DFT results

Cl_i at the GeO₂/Ge(111) heterointerface, 1.79·10¹⁴ at./cm² by HSE06 hybrid DFT (remark: another sort of site lies lower; a nearly equal site gives another shift; an idealized interface; this method failed its lab check) => segregation energy from bulk Ge -1.52 eV